Crystal  Case  Theory  Remark  0 K thermochemical limit for the reaction [eV]
gas-phase dissociative electron attachment e⁻ + Ir(hfac)(C2H4) → Ir(hfac)⁻ + C2H4  hfac: hexafluoroacetylacetonato  ωB97M-V//ωB97X-D3(BJ)  not checked against measurements; spin-contaminated  0.71
fragmentation of an isolated Ta(SH)2 molecule into Ta(SH)⁻ and SH upon electron attachment  -  ωB97M-V//ωB97X-D3(BJ)  not checked against measurements; a ground state's spin is unsure  3.05
gas-phase dissociative electron attachment e⁻ + Zr(OiPr)4 → Zr(OiPr)3⁻ + OiPr  -  PBE0-D3(BJ)//ωB97X-D3(BJ)  not checked against measurements  4.58
process CrF(g) + e⁻ → Cr(g) + F⁺(g) + 2e⁻  -  ωB97M-V//ωB97X-D3(BJ)  not checked against measurements  22.40
gas-phase dissociative ionization e⁻ + SnMeBr → SnMe⁺ + Br + 2 e⁻  -  r2SCAN-D4//ωB97X-D3(BJ)  not checked against measurements  10.38
gas-phase dissociative ionization e⁻ + ZrCl(OMe)2 → ZrCl(OMe)⁺ + OCH3 + 2 e⁻  -  CCSD(T)//ωB97X-D3(BJ)  not checked against measurements  11.82
e + SnClBr2 → Cl + SnBr2+ + 2e (dissociative ionization, gas phase)  -  B2GP-PLYP-D3(BJ)//ωB97X-D3(BJ)  not checked against measurements  11.33
gas-phase DEA reaction CF3OCF3 + e⁻ → CF3OCF2⁻ + F  parent molecule: bis(trifluoromethyl) ether  PBE0-D3(BJ)//ωB97X-D3(BJ)  not checked against measurements  3.25
gas-phase dissociative ionization e⁻ + GeMeCl2 → GeMeCl⁺ + Cl + 2 e⁻  -  PBE0-D3(BJ)//ωB97X-D3(BJ)  not checked against measurements  11.40
gas-phase dissociative ionization e⁻ + CH2FCH=CH2 → allyl + F⁺ + 2 e⁻  parent molecule: 3-fluoropropene, allyl: allyl radical  r2SCAN-D4//ωB97X-D3(BJ)  -  21.44
the gas-phase ion-pair formation e⁻ + Ru(allyl)2(CO)2 → Ru(allyl)(CO)2⁻ + allyl⁺ + e⁻  -  r2SCAN-D4//ωB97X-D3(BJ)  not checked against measurements  8.70
gas-phase reaction e + Hf(SiCl3)Cl3 → SiCl3⁺ + HfCl3 + 2e  -  ωB97M-V//ωB97X-D3(BJ)  not checked against measurements  10.56
gas-phase dissociative electron attachment e⁻ + W(CO)4(SMe2) → W(CO)4⁻ + Me2S  -  PBE0-D3(BJ)//ωB97X-D3(BJ)  not checked against measurements  -0.26
the gas-phase ion-pair formation e⁻ + SeCl(NH2) → SeCl⁺ + NH2⁻ + e⁻  -  CCSD(T)//ωB97X-D3(BJ)  not checked against measurements  11.20
gas-phase DEA reaction SiHClI2 + e⁻ → SiHClI + I⁻  -  PBE0-D3(BJ)//ωB97X-D3(BJ)  not checked against measurements  0.05
gas-phase dissociative electron attachment e⁻ + ZnMe(iBu) → Zn(iBu)⁻ + CH3  -  r2SCAN-D4//ωB97X-D3(BJ)  not checked against measurements  2.19